F on O's site in amorphous In-Ga-Zn oxide (In:Ga:Zn = 2:1:1), at an O site originally bonded to Ga at 1.84 Å, Zn at 1.86 Å, In at 2.14 Å / DD-PBE0 (remark: a learned potential made the glass; not checked against measurements; one site in one model; includes a lasting rearrangement of the glass) / Fermi level, counted upwards from the conduction band minimum, at which the ion takes two electrons and parts into a neutral O vacancy and a distant ion (charge +1) 0.41 eV